First-principles data

crystal & case & theory & remark & reaction energy (final less initial state) [eV] \\
\hline
an As dangling bond (backed by one As, one Ga and one In) near the interface of Al2O3 on As-terminated In0.5Ga0.5As(001) & 1.3 Å into the In0.5Ga0.5As from interface 1, the upper As-terminated (001) face of In0.5Ga0.5As against Al2O3, total charge 0, reaction: As-H + H2O → As-OH + H2 & r²SCAN+rVV10 & one path at one site in one model; an end point may not be fully relaxed; the path dips below its end; not checked against measurements & 0.43 \\
O vacancy close to the interface of a HfO$_2$/SiO$_2$ gate stack on Si$_{0.75}$Ge$_{0.25}$(001) biaxially strained to match Si & 1.2 Å into the amorphous SiO2 from interface 1, the upper (001) face of Si0.75Ge0.25 against SiO2, total charge +1, reaction: among the atoms of Si-H-Si, a step that breaks Si-H and forms O-H & r2SCAN meta-GGA & one path at one site in one model; the products have a lower arrangement; not checked against measurements & 1.65 \\